DFT results

Ba2ZrTiO6 in P4/mmm was studied in DFT (PBE), where its theoretical min. direct gap equals 2.062 eV.
FeLiN in P6_3mc, no. 186 (+0.75% uniaxial deformation along [0001]) was studied in hybrid DFT (HSE06), where its theoretical min. direct gap equals 1.515 eV.